Formula & Case & Theory & Remark & E$_v$ of the slab's upper half relative to E$_{vac}$ [eV] & LUMO level of the upper half of the slab relative to vacuum [eV] \\
\hline
HCl-modified GaN(0001) (1.0 HCl adsorbed per nm², top Ga initially 75% NH$_2$-capped and 25% NH$_3$-capped) & 1.05 nm² cell & HSE06//r2SCAN+rVV10 & a rebuilt layer, which a real surface needn't reach; the polar slab has an unscreened field & -6.47 & -2.21 \\